Calculated properties

Within PBE+D3(BJ), BiSbSTe₂ (R3m) is found to have a calculated energy gap of 0.53 eV. HfNbO₄ (Pmmn) was studied in GGA-PBE, where its a equals 3.574 Å, its b equals 3.592 Å, its unit-cell parameter c equals 10.39 Å, its ρ equals 8.352 g/cm^3, its mean nearest-neighbor separation equals 2.050 Å and its shortest O–X distance (X in the first shell) equals 2.038 Å. Within GGA-PBE, Rb₂PbO₃ (Cmcm) is found to have an electron effective mass m* of 0.44 m0. LuCo₆Ge₆ (P6/mmm) was studied in GGA-PBEsol, where its near-Fermi-level density of states (DOS, window half-width ≈ 0.4 eV) equals 0.691 states/eV per atom. Pb₃Ti₂SnO₉ (Cm) was studied in GGA-PBE, where its calculated energy gap equals 2.21 eV. Within GGA-PBE, diindium pentatelluride (I4/m) (remark: doubtful) is found to have an electron effective mass m* of 0.33 m0. BiP₆ (C2/m) (+1.5% uniaxial strain along [001], other dimensions held) was studied in LDA, where its near-Fermi-level density of states (DOS, window half-width ≈ 0.2 eV) equals 0.404 states/eV per atom. Within GGA-PBEsol, HfNb2TiO8 (Pm) (at 2 GPa) is found to have a mean atomic volume of 11.4 Å^3/atom.